Simulation summary

Compound; Symmetry; Method; Result
MgCdZn2Te4; I-4; r2SCAN meta-GGA; "theoretical density 5.12 g/cm3; E_hull (compound itself excluded from the hull) 9 meV atom⁻¹; cohesive energy of the solid 2.53 eV/atom"
Sc2Pt3Si5; Cmc21, no. 36; r2SCAN meta-GGA; "theoretical density 8.59 g/cm3; E_hull (compound itself excluded from the hull) 46 meV atom⁻¹; cohesive energy of the solid 5.71 eV/atom; N(EF) 0.16 per eV per atom"
Y2Cd; I4/mmm; r2SCAN meta-GGA; "theoretical density 5.59 g/cm3; E_hull (compound itself excluded from the hull) 27 meV atom⁻¹; cohesive energy of the solid 3.36 eV/atom; N(EF) 0.68 per eV per atom"
YZr2N3; C2/m; r2SCAN meta-GGA; "theoretical density 6.79 g/cm3; cohesive energy of the solid 6.93 eV/atom; N(EF) 0.26 per eV per atom"